HSE gives the O_i^{0} defect in Au2 Ba1 O2 in No. 141 (30-site supercell) a largest shift of a host atom of 0.979 Å. GGA-PBEsol gives the Fe_Ni defect (next to 2 In, 8 Ni and 2 Sn) in In1 Ni6 Sn1 in No. 123 (site fraction 1/24) a density of states within about 0.4 eV of the Fermi level of 0.970 states/eV per atom, a spin polarisation near the Fermi level of -22.44 %, a net spin moment of the cell of 5.836 μB and a largest spin moment on one atom of 2.761 μB. GGA-PBEsol gives a neutral S vacancy (site 1 of 2) in TiS2 in I4/m (36-atom cell, Ti-rich) a formation energy of -0.26 eV. r²SCAN predicts that Mg4Zr2Ag3AuGa4 in Pm has a density of states within about 0.4 eV of the Fermi level of 0.409 states/eV per atom and an energy of mixing from Mg2ZrAu2Ga2 and Mg2ZrAg2Ga2 in the R-3m structure of 1.654 meV/atom.